DFT results

r2SCAN+rVV10 gives TlMn₃S₆ (P3̄m1, #164) a net spin moment with SOC of 9.57 μB per formula unit.

r²SCAN gives Ba₄Ir (I4₁/amd, #141) a net spin moment with SOC of 0.30 μB per formula unit.

r2SCAN+rVV10 gives La3Te (Pnma) a net spin moment with SOC of 0.11 μB per formula unit.

r2SCAN+U predicts that Co₃Ti₃Te₂O₁₆ (Cm, #8) has a net spin moment with SOC of 3.00 μB per formula unit.

r²SCAN predicts that HfZrPt (Fmmm, #69) has a net spin moment with SOC of 0.11 μB per formula unit.

r²SCAN gives HfBe (Cmcm, #63) a net spin moment with SOC of 0.29 μB per formula unit.

r²SCAN predicts that Ba₈Mg₂Au (C2/m, #12) has a net spin moment with SOC of 1.52 μB per formula unit.

r2SCAN+U predicts that K2Co2PaO6 (P1) has a net spin moment with SOC of 0.99 μB per formula unit.